Calculated properties

Crystal, Symmetry, System, Method, Remark, Result
the reaction SiH2I2* → SiHI2* + H* on Si-terminated Mo3Si(110) precovered with 8.9 Si per nm², -, 1.35 nm² cell, r2SCAN+rVV10//rev-vdW-DF2, the same calculation in rev-vdW-DF2 missed its lab check on clean surfaces' barriers; an adsorbed state may be short-lived; DFT didn't follow the whole path, reverse activation barrier from the separately adsorbed products 1.18 eV
the reactant complex of the gas-phase abstraction Rh(EtCp)(chd) + H → Rh(cyclo[CH2CHCHCHCHCH])(EtCp) + H2, -, "doublet; chd: 1,3-cyclohexadiene", r2SCAN-D4//ωB97X-D3(BJ), not checked against measurements, "H_rel (298 K, separated reactants as zero) -121.1 kJ/mol"
amorphous Ga-Zn oxide (Ga:Zn = 1:1), -, "Ga atom (bonded to 5 O; 2.15 Å from the defect) at an O vacancy holding one H (charge -1; as H on metal; the missing O was bonded to 1 Ga and 3 Zn; nearest metals Zn at 1.7 Å, Zn at 1.9 Å, Ga at 2.2 Å, Zn at 2.6 Å and Ga at 3.2 Å)", r2SCAN, "not checked against measurements; a learned potential made the glass; metals trap two of the electrons; without the cell's charged background, about 0.2 eV higher per unit of positive charge; with the core hole its sign may differ", initial-state Ga 1s binding energy relative to the average for gallium in the defect-free film -0.31 eV; defect-induced initial-state shift in the Ga 1s binding energy of the same atom -0.04 eV
amorphous HfO2 with 6.7 OH groups/nm², -, "surface Hf atom (bonded to 6 O, and to F of the adsorbate; 3.3 Å below the adsorbate-free surface's top heavy atom) beside intact adsorbed CH3F, coverage 0.84 × 10¹⁴ cm⁻²", HSE06 ΔSCF on r2SCAN+rVV10 geometries, "its lab check passed, but had no case like this; one small patch, and a learned potential made the glass; less sure for a transition metal in a compound", Hf 4f7/2 relative binding energy (substrate line set to zero) 0.35 eV
polar orthorhombic (Pca21) HfO2 with Y on 6.25% of the cation sites and compensating vacancies on 1.56% of the O sites, -, "(001) film at -2% biaxial strain, one quasi-random Hf30Y2O63 cell, uniform polarization reversal with the polar and spacer layers swapping roles", r2SCAN+rVV10, not checked against measurements, "energy barrier for polarization reversal 70.3 meV per formula unit; ΔE between final and initial polarization states, E_final − E_initial, with dopants kept on their original sites 22.9 meV per formula unit; Psp (half the switching charge along c) 55.1 μC/cm²"
a perfect crystal of C11b WSi2, -, "pulled normal to (112) at 0 K with the lateral lattice held and no shear, in its smallest cell, which allows no slip", RPBE, not checked against measurements, theoretical strength σth (maximum normal stress in tension) 32.5 GPa
the second transition state in the aqueous cleavage of the Si-Ge bond of SiH(OH)2-GeH3 (a cluster model of SiGe) by water (helped by NH3), -, "3 further explicit waters, etchant at 1 mol/L, associative path; at this point: Si-Ge breaks", ωB97M-V/SMD//B3LYP-D4, -, WBI(Si–Ge_leaving) 0.36; central Si atomic charge (IAO) 1.55 e; IAO atomic charge on the departing Ge atom -0.28 e
the gas-phase dissociative ionization e⁻ + Si(OMe)3(Me-amd) → Si(OMe)3 + Me-amd⁺ (rearranged) + 2 e⁻, -, "Me-amd: N,N'-dimethylacetamidinato", ωB97M-V//ωB97X-D3(BJ), not checked against measurements, thermochemical onset at 0 K 12.69 eV
gold (Au), "Fm-3m, cubic", "interstitial nitrogen (N_i) diffusion, in 1 bar NH3 + 1 bar H2, dilute limit assumed, compound phases excluded", RPBE + harmonic transition-state theory on rescaled r2SCAN geometries and vibrations, the same calculation in r2SCAN missed its lab check on diffusivities, "log10 P (permeability in atoms/m/s, T = 100 °C) -46.0; log10 P (permeability in atoms/m/s, T = 400 °C) -14.7; log10 P (permeability in atoms/m/s, T = 800 °C) 0.0"
(10-10) surface of GaN with one NH2 group bound to each outermost gallium atom and one hydrogen atom to each outermost nitrogen atom, -, "C atom (in C6H18HfN3; bonded to 3 H and N; one of 6 alike) of the adsorbed product of the step N-H* + Hf(NMe2)4 → N-Hf(NMe2)3* + HNMe2, coverage 1.01 × 10¹⁴ cm⁻²", r2SCAN+rVV10, the product may have lower forms, d_min(C–H) 1.09 angstrom; longest C-H bond distance 1.10 angstrom; bond length d(C-N) 1.45 angstrom; vertical offset Δz from the highest non-H atom of the pre-adsorption surface 2.7 angstrom
amorphous In-Ga mixed oxide with a molar In-to-Ga ratio of 2:1, -, "In atom (with a share of the trapped electrons; neighbours O at 2.15, 2.16, 2.21, 2.29 and 2.50 Å; nearest metal In at 3.01 Å; 2.0 Å from the defect) at an O vacancy (charge 0; the missing O was bonded to 3 In and 1 Ga; nearest metals In at 2.0 Å, In at 2.1 Å, In at 2.1 Å, Ga at 2.3 Å and Ga at 4.0 Å)", r2SCAN, "such values missed their lab check, which had only other elements; a learned potential made the glass; it may ionize in a larger cell", ¹¹⁵In quadrupole coupling C_Q (eQV_zz/h) -160 MHz; EFG asymmetry parameter η 0.47
indium phosphide (InP), "F-43m, cubic", "aluminum on the indium sublattice at the In-core 90° Shockley partial dislocation, Burgers vector 1/6⟨112⟩, line along ⟨110⟩, glide plane (111), core structure: glide set, with the double-period reconstruction, one defect per 16.7 Å of line", HSE06 on r2SCAN geometries, the same calculation in r2SCAN missed its lab check in Si, "defect–dislocation binding energy for q = 0, positive for attraction 0.17 eV"
bixbyite indium oxide, -, "O_i–Sn_In complex, charge 0, spin 1/2, on the In site with 6 O at a mean 2.19 Å, about C1 symmetry, nucleus: In with 6 O at 2.12 to 2.28 Å, 2.53 Å from the atom with the most spin", r2SCAN on HSE06 geometries, this charge is never the stable one, indium-115 quadrupole coupling constant eQV_zz/h 157 MHz; local spin population from Voronoi analysis 0.003 electrons
cubic ZnS (F-43m) doped with Ga on 1.56% of the Zn sites (4.0×10²⁰ cm⁻³), -, "periodic charge-neutral doping, pristine r2SCAN lattice constants, SOC not included", r2SCAN, not checked against measurements, "VBM energy of the doped crystal relative to the pristine VBM, after alignment at the host cores -0.008 eV; spectral weight PKm(k) of the valence band edge state 99 %; projection of the VBM state onto Ga 0.1 %; minority-spin VBM minus majority-spin VBM 0.006 eV"
"O-doped GaP (F-43m, 6.25% of P sites substituted, 1.5×10²¹ cm⁻³)", -, "periodic charge-neutral doping, pristine r2SCAN lattice constants, SOC not included", TASK on r2SCAN geometries, not checked against measurements, "minority-spin energy shift of the lowest split CBM component (doped minus undoped) -0.708 eV; spectral weight, lowest split CBM level (minority spin) 11 %; shift of the second-lowest minority-spin CBM-derived level upon doping 0.130 eV; spectral weight of the second-lowest-energy component of the split conduction band minimum in the minority-spin channel 82 %"
amorphous In-Zn oxide (In:Zn = 1:2), -, "H atom (of a hydroxyl; nearest O at 0.980 and 1.80 Å; its O has Zn at 1.99 Å (which has 4 O), In at 2.23 Å (6 O), In at 2.35 Å (5 O)) at interstitial H (charge -1; as a hydroxyl; nearest metals Zn at 2.2 Å, Zn at 2.2 Å, Zn at 2.6 Å, In at 2.7 Å and In at 2.9 Å)", LAK on r2SCAN geometries, "such values missed their lab check, which had only other elements; a learned potential made the glass; it may ionize in a larger cell; metals trap two of the electrons, and in HSE06 such forms are almost never as stable as charge +1", ²H QCC (C_Q) 0.240 MHz; EFG asymmetry parameter η 0.09